Computed values

ordered K2LiAl0.5Ga0.5P2 in I222
functional: PBEsol
enthalpy of formation: -0.61 eV atom⁻¹

CuAg3I4 in I-42m, Va_Cu (q = 0) defect, pure-element reservoirs, 32-atom supercell
functional: PBEsol
defect formation energy: 0.05 eV

Sn2In3PtSr3 in P31m, Sn_In (q = 0) defect, pure-element reservoirs, 27-atom supercell
functional: r2SCAN
remark: doubtful
defect formation energy: 0.08 eV

(100) Cu2NiMn surface in I-4m2, film 3.6 angstroms in thickness
functional: HSE06
work function: 4.15 eV

Zr3HfCN3 in P4mm, Pb_Zr defect (next to 6 N), 1/12 substitution
functional: r²SCAN+SOC
N(E) within ~0.4 eV of E_F: 0.266 states/eV per atom

Cu2Ni3Co in P-3m1
functional: PBEsol
remark: without LO-TO splitting
highest-frequency Γ mode without LO–TO splitting: 291 cm-1

UBi2O6 in P-3m1, (10-10) surface, 10.0 Å film
functional: HISS
VBM depth below vacuum: 7.30 eV

Ti4Pb2O9F2 in C2/m, Va_Ti (q = 0) defect (next to 1 F and 5 O), pure-element reservoirs, 34-atom supercell
functional: HSE06
remark: doubtful: it includes the strain energy of another functional's geometry
defect formation energy: 15.45 eV